Calculated properties

Within r2SCAN meta-GGA, a complex of an oxygen monovacancy and strontium at the hafnium position in ZrHfO4 (Pc, no. 7) (polar orthorhombic phase, alternating Hf/Zr (001) layers, charge state 0, O site coordinated by 2 Hf (2.04–2.13 Å) and 1 Zr (2.17 Å)) is found to have a Bader partial charge q on one zirconium atom lying 3.0 Å from the defect center of 2.61 e, a Bader partial charge q on one oxygen atom lying 3.0 Å from the defect center of -1.32 e, a mean Bader charge on 2 O atoms at 3.1 Å from the defect centre of -1.35 e, a Bader partial charge q on one oxygen atom lying 3.3 Å from the defect center of -1.35 e, a mean Bader charge on 2 O atoms at 3.4 Å from the defect centre of -1.33 e and a Bader partial charge q on one oxygen atom lying 3.7 Å from the defect center of -1.36 e.

Within r2SCAN on r2SCAN+rVV10 geometries, a Zr atom (in C9H17N2Zr; bonded to 2 N and 5 C, and to O of the surface) of the adsorbed product of the step O-H* + ZrCp(NMe2)3 → O-Zr(C5H5)(NMe2)2* + HNMe2 on Ge(100)(2×1) with 0.5 ML OH and 0.5 ML H paired on each dimer, with OH confined to one side of the row (adsorbed at a surface density of 0.78 × 10¹⁴ per cm²) (remark: the product may have lower forms) is found to have a Bader atomic charge q(Zr) in the electronic ground state of 2.34 e, a Bader charge of Zr with the core hole (hole charge included) of 2.24 e and an adsorbate Bader electron gain in the core-hole state (overstates charge transfer) of 0.29.

A complex of zirconium at the hafnium position and sulfur at the oxygen position in monoclinic HfO2 (charge +2, on the O site with 3 Hf at 2.04 to 2.14 Å, atom: Zr with 6 O at 2.03 to 2.28 Å and 1 S at 2.50 Å, part of the defect) was studied in r2SCAN meta-GGA, where its ground-state q_Bader(Zr) equals 2.56 e.

A complex of the oxygen self-interstitial and titanium at the zirconium position in monoclinic ZrO2 (P21/c, no. 14) (defect charge of -2) was studied in r2SCAN meta-GGA, where its Bader partial charge q on one zirconium atom lying 3.7 Å from the defect center equals 2.65 e, its Bader partial charge q on one oxygen atom lying 3.7 Å from the defect center equals -1.28 e, its Bader partial charge q on one oxygen atom lying 4.1 Å from the defect center equals -1.37 e and its Bader partial charge q on one oxygen atom lying 4.4 Å from the defect center equals -1.35 e.

A Zr atom (in C5H5Zr; bonded to 5 C, and to 3 O of the surface) of the adsorbed product of the step O-H* + (O)2Zr(C5H5)(NMe2)* → (O)3Zr(C5H5)* + HNMe2 (earlier: ZrCp(NMe2)3 binds at O-H and loses NMe2 as HNMe2, then the grafted group loses NMe2 as HNMe2 to another O-H) on amorphous SiO2 surface with OH at an areal density of 4.1 nm⁻² (adsorbed at a surface density of 0.69 × 10¹⁴ per cm²) was studied in r2SCAN on r2SCAN+rVV10 geometries (remark: one small patch, and a learned potential made the glass; the surface is metastable, as it has a lower form; the product may have lower forms), where its Bader atomic charge q(Zr) in the electronic ground state equals 2.49 e, its Bader charge of Zr with the core hole (hole charge included) equals 2.45 e and its adsorbate Bader electron gain in the core-hole state (overstates charge transfer) equals 0.54.

Within r2SCAN meta-GGA, an added Zr atom in a-Ta50Si20N30 (largest-void insertion with ionic relaxation, mean of the per-site values) (remark: a learned potential made the glass) is found to have a Bader charge of Zr at rest of 1.62 e, a VB(Zr), relaxed site of 12.8 Å³, a m_Zr at the local minimum of 0 Bohr magnetons and a separation of the zirconium atom from its closest neighbor in the relaxed state of 2.15 Å.